r2SCAN with a full core hole run on InGaZnO₄ (amorphous, quench rate = 270 K/ps), O atom (neighbours Ga at 1.82 Å (which has 4 O), Ga at 1.87 Å (5 O), In at 2.17 Å (6 O)), quench 2, defect-free, rearranged to lower energy, 1 eV broadening, energies calibrated to expt. ZnO peak (remark: not checked against measurements; a learned potential made the glass) finished: σ_peak (O K-edge absorption, 1st of 2 peaks) = 1.23 Mb, absolute height of the 2nd of 2 peaks in the oxygen K-edge absorption spectrum = 0.42 Mb